formula  space group  case  method  computed band gap [eV]
ScHfZn2  -  slab model of the (110) surface, t ≈ 9 Å, outermost Hf atoms replaced with Ag  BEEF-vdW  0.00
Ga2BN2P(1 0 0)  Imm2  8.0 Å thin film  HSE06  2.34
TaNbAu2  Cmm2  -  MS-B86bl  0.00
Ca2RhIn3(10-10)  P63/mmc  15.3 Å thin film  r²SCAN  0.00
Ti2Ni3Cu3(10-10)  R32  3.9 Å thin film  HISS  0.00
LaNi2Ga  P63/mmc  -  PBEsol  0.00
LaAuCu2  R3m  (11-20) surface, 6.4 Å film  r2SCAN+rVV10  0.00
ScPd6Sn2(10-10)  P-62m  12.9 Å thin film  r²SCAN  0.00
MgSc3Pd2  -  slab model of the (110) surface, t ≈ 12 Å, outermost Mg atoms replaced with Cd  HSE06  0.00
ZrPdAg(11-20)  P63/mmc  7.1 Å thin film  HSE03  0.00
Ga3NPAs(1 0 0)  Imm2  5.5 Å thin film  HSE06  0.63
ZrNiSi2  Cmcm  (001) surface, 5.7 Å film  HISS  0.00